Computed values

Task: estimate the r2SCAN+U, with Tm³⁺ and U = 5 eV result for TmHO (F-43m) (U: 5, valence: 3).
Answer: r2SCAN+U band gap including 4f electrons 3.28 eV

Task: estimate the r2SCAN+U, with Ce⁴⁺ and U = 5 eV result for Cd4MgCeBa3LiAs7 (R3m) (U: 5, valence: 4).
Answer: r2SCAN+U band gap including 4f electrons 0.23 eV